1. cubic CuLi2Sn (Fm-3m, no. 225): LAK density of states within about 0.2 eV of the Fermi level 0.274 states/eV per atom, mean Fermi velocity 10.94 10⁵ m/s
2. trigonal TaSbBr (P3m1, no. 156): optB88-vdW (remark: doubtful) density of states within about 0.2 eV of the Fermi level 0.487 states/eV per atom
3. Ni3Sn2Bi2 (Cm), +3% uniaxial strain along [100], other dimensions held: DFT (PBEsol) density of states within about 0.2 eV of the Fermi level 0.474 states/eV per atom, energy relative to the unstrained cell 7.892 meV/atom, uniaxial stress, positive in tension 4.311 GPa
4. monoclinic IrRhCo2 (Cm, no. 8), under uniaxial strain of +1% in the [010] direction: optB86b-vdW density of states within about 0.2 eV of the Fermi level 1.452 states/eV per atom, mean Fermi velocity 3.087 10⁵ m/s, spin polarisation near the Fermi level -6.50 %, largest spin moment on one atom 1.110 μB
5. W4PBr (P4mm), on the lattice of W4PI: DFT (PBE) density of states within about 0.2 eV of the Fermi level 0.671 states/eV per atom
6. monoclinic ordered Ta0.25Nb0.75As0.25P0.75 (Cm, no. 8): vdW-DF (remark: doubtful) density of states within about 0.2 eV of the Fermi level 0.144 states/eV per atom
7. tetragonal SrCa6Sn (P4/mmm, no. 123): DFT (PBE) (remark: doubtful: the k-mesh, or the interpolation on it, may be too coarse) density of states within about 0.2 eV of the Fermi level 0.850 states/eV per atom
8. tetragonal Cd2LaTaN4 (I-4m2, no. 119), under 12 GPa: DFT (PBE) density of states within about 0.2 eV of the Fermi level 0.061 states/eV per atom
9. Heusler Co2MnSi (Fm-3m, no. 225): DFT-LDA density of states within about 0.2 eV of the Fermi level 0.365 states/eV per atom, mean Fermi velocity 4.391 10⁵ m/s, spin polarisation near the Fermi level 59.59 %, shear modulus (Hill average) 121.5 GPa, Young's modulus (Hill average) 315.9 GPa, elastic constant C11 367.2 GPa
10. RhCu5Al2 (R-3m): DFT (PBE) density of states within about 0.2 eV of the Fermi level 0.313 states/eV per atom
11. rhombohedral Nb2CN (R-3m, no. 166): BLYP density of states within about 0.2 eV of the Fermi level 0.315 states/eV per atom, mean Fermi velocity 7.070 10⁵ m/s
12. Li2MgPb (Fm-3m), on the lattice of Li2CdPb: r2SCAN meta-GGA density of states within about 0.2 eV of the Fermi level 0.228 states/eV per atom, mean Fermi velocity 8.737 10⁵ m/s
13. monoclinic WMnB8 (P2/m, no. 10): WC density of states within about 0.2 eV of the Fermi level 0.147 states/eV per atom, spin polarisation near the Fermi level 15.70 %, largest spin moment on one atom 0.606 μB
14. orthorhombic barium iron niobate (Amm2, no. 38), (001) plane strained biaxially by -1.5%, remaining dimensions unchanged: DFT (PBE) density of states within about 0.2 eV of the Fermi level 0.254 states/eV per atom, spin polarisation near the Fermi level -46.83 %, largest spin moment on one atom 3.466 μB, energy relative to the unstrained cell 5.643 meV/atom, mean in-plane stress, positive in tension -4.114 GPa
15. tetragonal PdSi2 (I4/mcm, no. 140): DFT (PBE) density of states within about 0.2 eV of the Fermi level 0.360 states/eV per atom
16. cubic IrIn (Pm-3m, no. 221): r2SCAN meta-GGA density of states within about 0.2 eV of the Fermi level 0.567 states/eV per atom, mean Fermi velocity 3.173 10⁵ m/s
17. cubic AgCu2In (F-43m, no. 216), under 6 GPa: rSCAN density of states within about 0.2 eV of the Fermi level 0.248 states/eV per atom, mean Fermi velocity 13.61 10⁵ m/s
18. A15 V3Al: WC density of states within about 0.2 eV of the Fermi level 1.961 states/eV per atom
19. tetragonal CdSiBi2 (P-4m2, no. 115): DFT (PBE) density of states within about 0.2 eV of the Fermi level 0.515 states/eV per atom
20. hexagonal HfCrAlC (P63mc, no. 186): DFT-LDA density of states within about 0.2 eV of the Fermi level 0.683 states/eV per atom, largest spin moment on one atom 0.000 μB
21. monoclinic Al3NPSb (Cm, no. 8), under uniaxial strain of +1% in the [100] direction: DFT-LDA density of states within about 0.2 eV of the Fermi level 0.175 states/eV per atom, energy relative to the unstrained cell 0.855 meV/atom, uniaxial stress, positive in tension 1.477 GPa
22. orthorhombic ordered PbGe0.5Si2.5 (Cmm2, no. 35), +1.6% [001] uniaxial strain, lateral dimensions fixed: DFT (PBE) (remark: doubtful) density of states within about 0.2 eV of the Fermi level 0.080 states/eV per atom
23. monoclinic ordered Hf0.4Ti0.6N (C2/m, no. 12), under uniaxial strain of +1.5% in the [001] direction: DFT (PBE) density of states within about 0.2 eV of the Fermi level 0.404 states/eV per atom, energy relative to the unstrained cell 2.507 meV/atom, uniaxial stress, positive in tension 5.156 GPa
24. rhombohedral Hf2SiO (R-3m, no. 166): DFT (PBEsol) (remark: doubtful) density of states within about 0.2 eV of the Fermi level 0.237 states/eV per atom
25. rock-salt titanium carbide (Fm-3m, no. 225): DFT (PBE) density of states within about 0.2 eV of the Fermi level 0.150 states/eV per atom, mean Fermi velocity 5.697 10⁵ m/s
26. monoclinic PtCoGeSi (Pm, no. 6), ε_biax = -1.5% in the (100) plane: DFT (PBEsol) density of states within about 0.2 eV of the Fermi level 0.278 states/eV per atom, energy relative to the unstrained cell 5.142 meV/atom, mean in-plane stress, positive in tension -3.832 GPa
27. tetragonal AuIn3 (I4/mmm, no. 139): PW91 density of states within about 0.2 eV of the Fermi level 0.446 states/eV per atom, mean Fermi velocity 12.83 10⁵ m/s
28. TaSi3C2Ge2 (Pm), +1.6% uniaxial strain along [100]: SCAN density of states within about 0.2 eV of the Fermi level 0.170 states/eV per atom
29. trigonal TaReS3Te (P3m1, no. 156): DFT-LDA density of states within about 0.2 eV of the Fermi level 0.737 states/eV per atom
30. SnSeTe (P63mc), at 0.5 GPa: vdW-DF-C09 density of states within about 0.2 eV of the Fermi level 0.619 states/eV per atom
31. cubic Ca3Ga (Fm-3m, no. 225): r2SCAN meta-GGA density of states within about 0.2 eV of the Fermi level 0.678 states/eV per atom, mean Fermi velocity 3.934 10⁵ m/s
32. hexagonal TaFeGe (P-62m, no. 189): PBE+rVV10L density of states within about 0.2 eV of the Fermi level 0.766 states/eV per atom, spin polarisation near the Fermi level -4.28 %, largest spin moment on one atom 0.146 μB